DFT results

PBEsol on HSE06 geometries run on Si, substitutional S next to substitutional C, charge +1, spin 1/2, about C3v symmetry, nucleus: Si with 4 Si at 2.36 Å, 7.19 Å from the atom with the most spin, mean of 3 alike (remark: sensitive to the k-mesh) finished: local spin population from Voronoi analysis = 0.007 electrons